Calculations on Nb2Se5 (R-3m, no. 166) with r2SCAN+rVV10 yield a volume of 22.1 Å³/atom.

With r2SCAN+rVV10, we obtain for Bi2Sb2Te3 (R-3m, no. 166) an energy of formation of -0.18 eV/atom.

Calculations on LiCaAs (Pnma, no. 62) with HSE06 yield a calculated least direct gap of 1.79 eV.

With r2SCAN, we obtain for NaGaH4 (Cmcm, no. 63) a net moment of 0.00 μB/atom.

Calculations on Ni6ZnSn (P-6m2, no. 187) with the RPA on formation and cohesion (on r2SCAN's orbitals) yield a cohesive energy by the RPA of 3.90 eV per atom.

With r2SCAN+rVV10, we obtain for Pd2O(SO4) (I4_1/a, no. 88) an energy of formation of -0.95 eV/atom.

Calculations on the (10-11) face of Ba2MgC6O6N6 (R-3, no. 148) with r2SCAN (remark: perhaps lowered by a distortion) yield a surface energy of 0.51 J/m2.

With PBEsol, we obtain for the (201) surface of NbMoFeRu3ZnSn (P4/nmm) a surface energy of 2.42 J/m2.

Calculations on Mg5NiPdO8 (Immm, no. 71) with HSE06 yield an energy of formation of -1.98 eV/atom.

Calculations on NiB8 (P-1, no. 2) with r2SCAN yield an energy of formation of 0.01 eV/atom.

With HSE06, we obtain for Li3RuO4 (P2/c, no. 13) a calculated least direct gap of 2.84 eV.

With r2SCAN, we obtain for Ta2Co3Ge (P6_3/mmc, no. 194) a net moment of 0.00 μB/atom.